First-principles data

CaSnTi2O6 in Pmm2, no. 25 by MACE-MPA-0 (machine-learned potential) (remark: without LO-TO splitting) => maximum zone-center phonon frequency (no LO-TO splitting) 804 cm⁻¹
GaBNSb in Pmn21, no. 31 by PET-MAD-S 1.6 (machine-learned potential) => volume 14.8 A^3/atom